| crystal | symmetry | case | theory | remark | result |
|---|---|---|---|---|---|
| bare (10-10) face of AlN | - | surface N atom (bonded to 2 Al, and to Mo of the adsorbate; 0.2 Å above the adsorbate-free surface's top heavy atom) beside reacted MoF6 (split into F4Mo (on Al and N) and 2 × F (on Al)), adsorbate coverage of 1.08 per nm² | r2SCAN on r2SCAN+rVV10 geometries | other products may be lower; less sure, as electrons probably drifted into a level that the hole pulls down | atoms-in-molecules (AIM) charge on N with the core vacancy present and its charge counted -1.21 e |
| gallium nitride (GaN) | - | pair made of beryllium replacing gallium and scandium replacing gallium, defect charge of -1 | r2SCAN | - | q$_{Bader}$(N) for one atom 1.1 Å from the defect center -1.79 e; q$_{Bader}$(N) for one atom 2.0 Å from the defect center -1.73 e; average Bader charge of 2 N atoms 2.7 Å from the defect center -1.67 e; average Bader charge of 2 Ga atoms 2.7 Å from the defect center 1.60 e; average Bader charge of 2 Ga atoms 2.8 Å from the defect center 1.59 e; average Bader charge of 2 N atoms 2.9 Å from the defect center -1.73 e |
| (2×1)-reconstructed Si(100) surface with one Si–OH and one Si–H per dimer, all Si–OH on the same side of the row | - | N atom (in a molecule with no bond to the surface; bonded to N and C; accepting an H bond from O) of intact adsorbed benzotriazole, adsorbate coverage of 0.85 per nm² | r2SCAN on r2SCAN+rVV10 geometries | the surface is metastable, as it has a lower form | ground-state QTAIM charge of N -0.63 e |
| β-Si$_{3}$N$_{4}$ (10-10) surface without adsorbates | - | surface N atom (bonded to 4 Si; 1.9 Å below the adsorbate-free surface's top heavy atom; one of 3 alike) beside intact adsorbed EtOH, adsorbate coverage of 0.76 per nm² | r2SCAN on r2SCAN+rVV10 geometries | a bond of the surface opens | ground-state QTAIM charge of N -2.30 e; atoms-in-molecules (AIM) charge on N with the core vacancy present and its charge counted -1.75 e; spread of initial-state N 1s binding-energy shifts over like sites (maximum minus minimum) 0.10 eV |
| (0001)-oriented wurtzite-phase ZnO, surface-hydroxylated to 5.6 bridging OH groups/nm² | - | N atom (in C6H15InN; bonded to 3 C; accepting an H bond from O) of the adsorbed product of the step O-H* + InMe2(dmp) → O-InMe(dmp)* + CH4 (dmp = 3-dimethylaminopropyl), adsorbate coverage of 0.92 per nm² | r2SCAN on r2SCAN+rVV10 geometries | the slab has an unscreened polarization field; the product may have lower forms | ground-state QTAIM charge of N -1.14 e; atoms-in-molecules (AIM) charge on N with the core vacancy present and its charge counted -1.15 e; gain in QTAIM electron population of the adsorbate due to the core hole (exaggerates the charge transfer) 0.13 |
| silanol-terminated SiO$_{2}$ (α-cristobalite, (101) face) with 4.9 single ≡Si–OH sites per nm² | - | N atom (in C10H24N3O3W; bonded to C and W; one of 2 alike) of the adsorbed product of the step O-W(NtBu)2(NMe2)* + O3 → O-W(NtBu)2(NMeCH2-OOOH)* (earlier: W(NtBu)2(NMe2)2 binds at O-H and loses NMe2 as HNMe2), adsorbate coverage of 0.61 per nm² | r2SCAN on r2SCAN+rVV10 geometries | the product may have lower forms | ground-state QTAIM charge of N -1.21 e; atoms-in-molecules (AIM) charge on N with the core vacancy present and its charge counted -1.10 e; gain in QTAIM electron population of the adsorbate due to the core hole (exaggerates the charge transfer) 0.16; spread of initial-state N 1s binding-energy shifts over like sites (maximum minus minimum) 0.09 eV |
| bare (110) face of GaAs | - | N atom (bonded to 2 C and Si, and to Ga of the surface) of intact adsorbed SiMe2(NMe2)2, adsorbate coverage of 0.74 per nm² | r2SCAN on r2SCAN+rVV10 geometries | - | ground-state QTAIM charge of N -1.45 e; atoms-in-molecules (AIM) charge on N with the core vacancy present and its charge counted -1.31 e; gain in QTAIM electron population of the adsorbate due to the core hole (exaggerates the charge transfer) 0.24 |
| disilicon dinitride oxide (Si$_{2}$N$_{2}$O) | Cmc2$_{1}$ | pair made of carbon replacing nitrogen and carbon replacing nitrogen, defect charge of +2 | r2SCAN | - | q$_{Bader}$(N) for one atom 2.9 Å from the defect center -2.31 e; q$_{Bader}$(O) for one atom 2.9 Å from the defect center -1.62 e; q$_{Bader}$(O) for one atom 3.0 Å from the defect center -1.63 e; q$_{Bader}$(O) for one atom 3.2 Å from the defect center -1.62 e; q$_{Bader}$(N) for one atom 3.4 Å from the defect center -2.31 e; q$_{Bader}$(N) for one atom 3.6 Å from the defect center -2.30 e |
| unpassivated germanium (100) in the p(2×2) tilted-dimer structure | - | N atom (in C2H6N; bonded to 2 C, and to Ge of the surface) of the adsorbed product of the step Sn(NMe2)4 → Sn(NMe2)3* + NMe2*, adsorbate coverage of 0.78 per nm² | r2SCAN on r2SCAN+rVV10 geometries | the product may have lower forms | ground-state QTAIM charge of N -1.26 e; atoms-in-molecules (AIM) charge on N with the core vacancy present and its charge counted -1.19 e; gain in QTAIM electron population of the adsorbate due to the core hole (exaggerates the charge transfer) 0.30 |